{"compound": "orthorhombic Pd₄GeAs", "space_group": "Pnma, No. 62", "method": "r²SCAN", "ΔH_f [eV atom⁻¹]": -0.5}
{"compound": "NaAg4F5", "space_group": "I4/m", "method": "r²SCAN", "ΔH_f [eV atom⁻¹]": -1.5}
{"compound": "double perovskite Ba₂MgMoO₆", "method": "r²SCAN", "ΔH_f [eV atom⁻¹]": -2.9}
{"compound": "triclinic scandium disilicate", "space_group": "P-1, No. 2", "method": "r²SCAN", "ΔH_f [eV atom⁻¹]": -3.4}
{"compound": "monoclinic CaTiGeO₅", "space_group": "C2/c, No. 15", "method": "HSE06", "ΔH_f [eV atom⁻¹]": -2.7}
{"compound": "Rb2TiBr4F2", "space_group": "I4/mmm", "method": "HSE06+D3", "ΔH_f [eV atom⁻¹]": -2.2}
{"compound": "B3 beryllium telluride", "system": "NM calculation", "method": "r2SCAN+rVV10", "ΔH_f [eV atom⁻¹]": -0.5}
{"compound": "orthorhombic LiZnCl₃", "space_group": "Cmc2₁, No. 36", "method": "r2SCAN+rVV10", "ΔH_f [eV atom⁻¹]": -1.7}
{"compound": "Na4ZrSe4", "space_group": "P42/nmc", "method": "r2SCAN+rVV10", "ΔH_f [eV atom⁻¹]": -1.4}
{"compound": "trigonal Li₂CaO₂", "space_group": "P-3m1, No. 164", "method": "r²SCAN", "ΔH_f [eV atom⁻¹]": -2.5}
{"compound": "hexagonal zirconium disilicide", "space_group": "P6₄22, No. 181", "method": "r²SCAN", "ΔH_f [eV atom⁻¹]": -0.5, "experiment": "ZrSi2 (C49, Cmcm): formation enthalpy = -0.549 eV/atom (298 K)"}
{"compound": "tetragonal Lu₁₅YV₁₆O₆₄", "space_group": "I-4m2, No. 119", "method": "r²SCAN", "ΔH_f [eV atom⁻¹]": -3.3}
{"compound": "Si2ON2", "space_group": "Cmc21", "system": "no spin", "method": "r²SCAN", "ΔH_f [eV atom⁻¹]": -1.8, "experiment": "Si2ON2 (sinoite, Cmc21): formation enthalpy = -887.5 kJ/mol (298.15 K)"}
{"compound": "rhombohedral Sc₅O₂", "space_group": "R-3m, No. 166", "method": "r²SCAN", "ΔH_f [eV atom⁻¹]": -1.8}
{"compound": "cubic TiSn₁₅Te₁₆", "space_group": "Im-3m, No. 229", "method": "r2SCAN+rVV10", "ΔH_f [eV atom⁻¹]": -0.3}
{"compound": "orthorhombic YRuO₃", "space_group": "Pnma, No. 62", "method": "r²SCAN", "ΔH_f [eV atom⁻¹]": -2.4}
{"compound": "ScAsSe", "space_group": "Pnma", "method": "r²SCAN", "ΔH_f [eV atom⁻¹]": -1.4}
{"compound": "Ga15CrSi16O48", "space_group": "Cm", "method": "r²SCAN", "ΔH_f [eV atom⁻¹]": -2.4}
{"compound": "orthorhombic Pb₃TiO₆", "space_group": "Cmc2₁, No. 36", "method": "r²SCAN", "ΔH_f [eV atom⁻¹]": -1.7}
{"compound": "triclinic Ag₂HgSnTeSe₃", "space_group": "P1, No. 1", "method": "HSE06+D3", "ΔH_f [eV atom⁻¹]": -0.2}
{"compound": "monoclinic SrCa₃Sn₄O₁₂", "space_group": "Pm, No. 6", "method": "r²SCAN", "ΔH_f [eV atom⁻¹]": -2.5}
{"compound": "Pb7SiO16", "space_group": "Immm", "method": "r²SCAN", "ΔH_f [eV atom⁻¹]": -1.1}
{"compound": "tetragonal Tb₂Pd₅Ge₂", "space_group": "P4/mmm, No. 123", "method": "r²SCAN", "ΔH_f [eV atom⁻¹]": -0.9}
{"compound": "Bi3VO7", "space_group": "P-1", "method": "r²SCAN", "ΔH_f [eV atom⁻¹]": -1.8}
{"compound": "LiVSiO4", "space_group": "Pnma", "method": "r2SCAN+U", "ΔH_f [eV atom⁻¹]": -2.8}
{"compound": "hexagonal CrRu₃", "space_group": "P6₃/mmc, No. 194", "method": "r²SCAN", "ΔH_f [eV atom⁻¹]": 0.0}
{"compound": "tetragonal CuZn₂GaS₄", "space_group": "I-42m, No. 121", "method": "r²SCAN", "ΔH_f [eV atom⁻¹]": -0.8}
{"compound": "PtZnSn", "space_group": "F-43m", "method": "r²SCAN", "ΔH_f [eV atom⁻¹]": -0.5}
{"compound": "tetragonal DyCu₄Al₈", "space_group": "I4/mmm, No. 139", "method": "revTPSS", "ΔH_f [eV atom⁻¹]": -0.3}
{"compound": "triclinic Sr₃Al₃N₅", "space_group": "P-1, No. 2", "method": "HSE06", "ΔH_f [eV atom⁻¹]": -1.1}
{"compound": "ZnTi15N16", "space_group": "Im-3m", "method": "r²SCAN", "ΔH_f [eV atom⁻¹]": -1.8}
{"compound": "tetragonal Ti₂MoCu", "space_group": "P4/mmm, No. 123", "method": "r²SCAN", "ΔH_f [eV atom⁻¹]": -0.1}